Calculated properties

PBEsol predicts that HgIn2 [I4/mmm] has a lattice constant a of 3.419 Å, a lattice constant c of 12.59 Å, a density of 9.707 g/cm³, a mean distance to the nearest neighbour of 3.162 Å and a shortest distance between two atoms of 3.162 Å. PBEsol gives a Eu-for-Rb substitution (next to 4 As, 4 Ca, 4 Rb and 2 Sb) in Rb$_2$Ca$_2$AsSb [P4mm] (biaxial ε$_∥$ = +1.5% on (001), doping level 1/8) a substitution energy of 0.68 eV. PBEsol predicts that a (111)-oriented Mg$_3$Cd surface [Pm$\bar{3}$m] (12.7 Å thick layer) has a surface energy of 0.62 J/m2. PBE+U predicts that ZrTi$_2$Si$_3$O$_{12}$ [P1] has a computed band gap of 4.16 eV. PET-OMAD-S (machine-learned potential) predicts that ScInAlN$_3$ [Imm2] has a volume of 10.7 Å³/atom. PBE+D3(BJ) gives a neutral As-on-Ga antisite defect (site 3 of 3) in Ga$_5$AlAs$_6$ [R3] (48-site supercell) (remark: doubtful) a net spin moment of the cell of 0.001 μB. PBEsol predicts that a Br atom occupying a Te lattice site (next to 2 Be and 2 Hg) in BeHgZn₂Te₄ [No. 25] (sublattice concentration 1/16) has a lattice constant a of 4.245 Å, a lattice constant b of 4.243 Å, a lattice constant c of 12.48 Å, a mean distance from the doped site to its 4 nearest neighbours of 2.741 Å and a change in volume per atom of 0.648 %. r2SCAN predicts that the (110) surface of zinc-blende ZnS [F-43m] (7.7 Å film) has a computed smallest direct gap of 3.006 eV. Measurements on bulk ZnS (sphalerite, F-43m) find a band gap of 3.6 eV (at Γ). PBEsol predicts that Co$_2$AgCu [Cm] has a volume of 12.3 Å³/atom. LAK gives wurtzite aluminum antimonide [P6$_3$mc] a computed smallest direct gap of 1.549 eV. As measured, AlSb (phase not stated) has a smallest direct gap of 2.3 eV (298 K, at zone centre). PBEsol gives the (010) surface of TiIrO4 [Cmmm] (6.5 Å film) a density of states within about 0.2 eV of the Fermi level of 0.623 states/eV per atom. RPBE gives a neutral B monovacancy in B$_2$Te$_5$ [I4/m] (supercell of 28 atoms, under tellurium-rich conditions) (remark: doubtful: it includes the strain energy of another functional's geometry) a defect formation energy of 1.19 eV. PBEsol predicts that a (010)-oriented AgGaAsBr surface [Cc] (8.3 Å thick layer) has an ionization energy of 5.06 eV. PET-OMat-S (machine-learned potential) gives Cr$_5$NbC$_6$ [Pmmm] a volume of 9.1 Å³/atom. r2SCAN predicts that a neutral Si-on-Ag antisite defect (next to 2 Ag, 3 Ge, 1 Si and 6 Ti) in Ag$_2$Ti$_2$SiGe [Pmn2$_1$] (24-site supercell) has a density of states within about 0.4 eV of the Fermi level of 0.592 states/eV per atom. vdW-DF-cx predicts that Pb substituting for Mo in WMoSi4 [Fddd] (1 in 4) (remark: doubtful: it includes the strain energy of another functional's geometry) has a substitution energy of 7.76 eV.